aluminum chloride (R-3) was studied in hybrid DFT (HSE06), where its calculated bandgap energy equals 6.78 eV.
Within r2SCAN-L, Fe5Pt4Pd (Pmmm) (at 8 GPa) is found to have a calculated bandgap energy of 0.00 eV.